Simulation summary

RPBE predicts that a single Rh adatom on Rh(111) with Cr in a quarter of its top layer (remark: not checked against measurements; the program warned about an electronic state; the added element's arrangement is assumed) has a hopping barrier along the easiest diffusion direction of 0.467 eV. r2SCAN+rVV10 gives the reaction O-[C3H9Si]* + Hf(OiPr)4 → O-Hf(OiPr)3* + [C3H9Si]OiPr (Hf(OiPr)4 = tetraisopropoxohafnium) at a full inhibitor layer of (dimethylamino)trimethylsilane (bound by SiMe3(NMe2) + H* → SiC3H9* + C2H7N; 2.8 per nm²) on amorphous SiO2 with 4.1×10¹⁴ OH/cm² (1.45 nm² cell) (remark: not checked against measurements; one patch of a glass that a learned potential made; the slab has a lower form) an energy change of reaction from isolated reactants to adsorbed products of -0.68 eV.